When Al (Fm-3m) is measured, the longitudinal speed of sound is 6300 m/s (typical value) and the transverse speed of sound is 3.04 km/s (298 K). When Al (fcc, Fm-3m) is measured, the Poisson's ratio is 0.33. At the PBE+D3(BJ)-ATM level, dhcp aluminum (started as P63/mmc) shows an elastic stiffness coefficient c13 of 60.39 GPa, an elastic stiffness coefficient c33 of 131.4 GPa, an elastic stiffness coefficient c44 of 30.01 GPa, a ν_H of 0.324, a speed of sound (longitudinal, polycrystalline) of 6.814 km/s and a speed of sound (shear waves, polycrystal) of 3.476 km/s.